First-principles data

At the rev-vdW-DF2 level, an ordered monolayer of the carboxylic acid C12H24O2 (R-COOH → RCOO* + H*, R = undecyl, H* on a surface anion) on adsorbate-free wurtzite-structure ZnO(10-10) (grafting density 4.47 molecules/nm², 3 per simulation cell) (remark: this kind of calculation missed its lab check) shows a film thickness from the topmost atom of the uncoated substrate to the topmost atom of the monolayer, ignoring hydrogen of 14.4 angstrom.
According to rev-vdW-DF2 on r²SCAN+rVV10 geometries, an W adatom on monolayer 1H-MoS2 (free-standing, one S vacancy in the upper face) under 6% biaxial tension (remark: the same calculation in r2SCAN+rVV10 missed its lab check) has a ΔETS for passing through the sheet (ref. adatom on pristine sheet) of 0.41 eV.